First-principles data

* MgBe2As2 [P-3m1], (11-20) surface, 11.3 Å film: DFT (LDA) electron affinity χ 4.02 eV